{"formula": "SiSSe", "sg": "#14", "case": "two-dimensional structure, 1 layer thick", "xc": "LDA", "electron affinity [eV]": 3.38}
{"formula": "CaMgGe(0 0 1) surface", "sg": "#62", "case": "thickness t = 16.6 Å", "xc": "r²SCAN+rVV10", "electron affinity [eV]": 2.36}
{"formula": "ordered Ge0.5Si0.5C(1 0 0) surface", "sg": "#40", "case": "thickness t = 7.9 Å", "xc": "HSE06", "electron affinity [eV]": 4.56}
{"formula": "PbO2", "sg": "Pnma", "case": "(001) surface, 5.6 Å film", "xc": "AM05", "electron affinity [eV]": 6.88}